Simulation summary

compound  space group  system  functional  remark  mean density of states in a window of roughly ±0.2 eV centred on EF [states/eV per atom]
RuAu5  C2/m  -  r²SCAN  -  0.505
TiSb3P  Pm  -  r²SCAN+SOC  -  0.576
Re2Se3Te  P3m1  -  r²SCAN+rVV10  -  0.976
ZnPd2Ag  Fm-3m  -  SCAN  -  0.196
D022-type trinickel aluminide  -  -  optB86b-vdW  doubtful: the average over energy may be far from the value at the Fermi level itself, and can even change the other way  1.275
Ir2PtCoSi4  Pm  -  LDA  -  0.256
NiNb2  P4/nmm  same cell size and shape as Nb2Pd  r²SCAN  -  0.998
Bi2NiCoZr2  P-4m2  -  optB88-vdW  -  0.524